Computed values

In2 Sb4 Sn1 Zn1 in I-42m, tetragonal was studied in r2SCAN+rVV10, where its mn* parallel to the (001) plane equals 0.018 m0 and its effective electron mass in the c direction equals 0.019 m0. Within DFT-r2SCAN, Sc4 Zr5 in I4/mmm, tetragonal is found to have an ε2^inter(0.5 eV) of 100, an ε2^inter(0.75 eV) of 52, an ε2^inter(1 eV) of 36, an ε2^inter(1.25 eV) of 29, an ε2^inter(1.5 eV) of 24 and an ε2^inter(2 eV) of 14. Cr1 Fe1 Ni1 O4 in P21, monoclinic was studied in r2SCAN+U, where its width of the fully spin-polarized energy window below the VBM equals 0.11 eV and its opposite-spin conduction band edge above the CBM equals 0.54 eV. In1 Mn1 Se3 Y1 in Cmcm, orthorhombic was studied in r2SCAN+rVV10, where its maximum sphere-projected spin moment equals 4.10 μB. Within DFT-r2SCAN, MgAg2Au2 in C2/m is found to have an electronic density of states N(EF) with SO coupling of 0.27 per eV per atom. Within DFT-r2SCAN, Ba2ZnPaO6 in Fm-3m is found to have a formation energy per atom of -2.9 eV per atom. Within DFT-r2SCAN, Ru5 W1 in P-62m, hexagonal is found to have an electronic density of states N(EF) with SO coupling of 0.74 per eV per atom and a spin-orbit-corrected cohesive energy E_coh of 6.38 eV per atom. Within DFT-r2SCAN, Au2 Ir1 La3 Mg3 in P-62m, hexagonal is found to have a partial DOS of La 5d states at EF per eV and La atom of 1.28, a partial DOS of La 4f states at EF per eV and La atom of 0.15, a partial DOS of Ir 5d states at EF per eV and Ir atom of 0.37 and a partial DOS of Au 5d states at EF per eV and Au atom of 0.063.